Calculated properties

Compound	Case	Method	Remark	Result
hydrogenated amorphous silicon carbonitride (SiCN:H) with 39% H (modelled as Si36N22C28H54)	reaction Si-H + HF → Si-F + H2 of one molecule with one Si-H bond, at one 1.5 Å bond picked as typical, with the attacked Si bonded to 1 H, 1 N and 2 C, and the leaving H to 1 Si	PBE0-D3(BJ) on r2SCAN+rVV10 geometries	the glass is a bond-switching model	calculated supercell bandgap at the Γ point prior to insertion of the molecule 5.46 eV; calculated reactant-state energy gap of the cell at the Gamma point (molecule alongside) 5.45 eV; calculated zone-centre energy gap of the cell at the reaction's saddle point 5.35 eV; calculated band gap E$_g$ of the simulation cell (Γ point, product) 5.45 eV
amorphous Hf2Si2O5N2	reaction Hf-O + HF → Hf-F + H-O of one molecule with one Hf-O bond, at one 2.02 Å bond picked for a low transition state, with the attacked Hf bonded to 6 O, and the leaving O to 2 Hf at an angle of 104° to the bond	r2SCAN+rVV10	a learned potential made the glass; the molecule falls apart with no barrier; the attacked bond doesn't fully break	calculated band gap E$_g$ of the simulation cell (Γ point, product) 3.32 eV
hydrogenated silicon nitride glass (SiN:H, H atomic fraction 20%) represented by Si$_{44}$N$_{62}$H$_{26}$	reaction Si-H + HBr → Si-Br + H2 of one molecule with one Si-H bond, for one reaction site picked to give a low-energy transition state, where H bonded to 1 Si is displaced from Si bonded to 1 H and 3 N, breaking a 1.47 Å bond	PBE0-D3(BJ) on r2SCAN+rVV10 geometries	the glass is a bond-switching model	calculated supercell bandgap at the Γ point prior to insertion of the molecule 5.73 eV